{"formula": "triclinic H5P3O10", "sg": "P1", "case": "no spin", "xc": "r²SCAN+rVV10", "density [g/cm³]": 2.34, "cohesive energy [eV/atom]": 4.60}
{"formula": "orthorhombic Ti2YCaO6", "sg": "Imm2", "xc": "r²SCAN", "volume [Å³ per atom]": 11.4}